Computed values

When Cd4SSe2Te [P3m1, #156] is calculated with PET-OMAD-S (machine-learned potential), the bulk modulus is 49 GPa.
We ran MEAM (force field) on Fe2Co3Ni3 [P-4m2, #115] and found that its bulk modulus is 200 GPa.
We ran MACE-MPA-0 (machine-learned potential) on B3Al3P5As [Pmm2, #25] and found that its bulk modulus is 79 GPa.
When 1T-tantalum(IV) sulfide [P-3m1, #164] is calculated with LDA, the bulk modulus is 65 GPa.
When Al5P3As2 [Cm, #8] is calculated with GFN1-xTB (tight binding), the bulk modulus is 69 GPa.
We ran PET-OMat-S (machine-learned potential) on YSc2N3 [Immm, #71] and found that its bulk modulus is 174 GPa.
When FeCoPdNi [P4mm] is calculated with EAM (force field), the bulk modulus is 167 GPa.
When Al4TeSeS2 [P3m1, #156] is calculated with PBE+D3(BJ), the bulk modulus is 31 GPa.
When tin monotelluride [Fm-3m, #225] (on the lattice of GeTe) is calculated with LDA, the bulk modulus is 99 GPa. Experimentally, unstrained SnTe (cubic, Fm-3m) has a bulk modulus of 44.7 GPa (single crystal, 150 K, from single-crystal elastic constants).
When AgAuSc2O4 [P-6m2, #187] is calculated with PBEsol, the bulk modulus is 144 GPa.
We ran PET-MAD-S 1.6 (machine-learned potential) on ScGaN2 [P3m1] and found that its bulk modulus is 154 GPa.
When Ag2Ta2P3Cl3 [Amm2, #38] is calculated with MACE-MPA-0 (machine-learned potential), the bulk modulus is 59 GPa.
When TiMoN2 [P-6m2, #187] is calculated with PET-MAD-S 1.6 (machine-learned potential), the bulk modulus is 237 GPa.
When MgZnCl4 [P2/m, #10] is calculated with SevenNet-0+D3(BJ) (machine-learned potential), the bulk modulus is 22 GPa.
We ran SevenNet-l3i5 (machine-learned potential) on In2SbAs [P-4m2, #115] and found that its bulk modulus is 41 GPa.
We ran r²SCAN on zirconium oxide [P42/nmc, #137] and found that its bulk modulus is 190 GPa. When ZrO2 (phase not stated) is measured, the bulk modulus is 212 GPa.